First-principles data

We ran r²SCAN on Rh₃PdAl₃ [R3̄] and found that its magnetic moment is 0.00 μB/atom.

When ZrTaN₃ [Cmcm] is calculated with r²SCAN, the magnetic moment is 0.00 μB/atom.

When KReCl₆ [P4₂/m] is calculated with PBE, the magnetic moment is 0.25 μB/atom.

We ran r²SCAN on TlCuF₄ [I4/mcm] and found that its magnetic moment is 0.00 μB/atom.

We ran r2SCAN+U on Ti₂VO₅ [Cmcm] and found that its magnetic moment is 0.38 μB/atom.

When IrPtAl₂ [P4/mmm] is calculated with r²SCAN, the magnetic moment is 0.00 μB/atom.

When Ca₄Mg₇N₈ [P3m1] is calculated with r²SCAN, the magnetic moment is 0.00 μB/atom.

We ran r2SCAN+rVV10 on CaEu₂WO₆ [R3̄] and found that its magnetic moment is 1.40 μB/atom.

When BaPtO₃ [P6₃mc] is calculated with r²SCAN, the magnetic moment is 0.00 μB/atom.

When SeOF₂ [Pca2₁] is calculated with r2SCAN+D4, the magnetic moment is 0.00 μB/atom.

We ran r2SCAN+U on Cs₂CrO₃ [Cmce] and found that its magnetic moment is 0.00 μB/atom.

When KLiFe2O4 [P-62c] is calculated with r²SCAN, the magnetic moment is 0.00 μB/atom.

We ran r²SCAN on Li₄CdN₂ [Immm] and found that its magnetic moment is 0.00 μB/atom.

We ran PBE on C15 LaPt2 [Fd-3m] and found that its magnetic moment is 0.00 μB/atom.

We ran PBEsol on BaCdAu2(CN)6 [P1] and found that its magnetic moment is 0.00 μB/atom.

We ran r²SCAN on KFe₂S₂ [I4/mmm] and found that its magnetic moment is 0.00 μB/atom.

We ran r²SCAN on Fe₃AlO₆ [Pna2₁] and found that its magnetic moment is 0.50 μB/atom.

We ran r²SCAN on half-Heusler TiNiGe [F4̄3m] and found that its magnetic moment is 0.00 μB/atom.

We ran r²SCAN on CaAuZn [Pnma] and found that its magnetic moment is 0.00 μB/atom.

When Rb₂NaAu₃Bi₂ [R3̄m] is calculated with r2SCAN+rVV10, the magnetic moment is 0.00 μB/atom.

We ran PBE on Fe₂Hf₅O₁₃ [P2/m] and found that its magnetic moment is 0.00 μB/atom.

We ran HSEsol on CaIn₂P₂ [P6₃/mmc] and found that its magnetic moment is 0.00 μB/atom.

We ran r²SCAN on CaPrGa2 [Amm2] (remark: 4f moments left out) and found that its magnetic moment is 0.00 μB/atom.

When YAlO3 [Pnma] is calculated with r²SCAN, the magnetic moment is 0.00 μB/atom.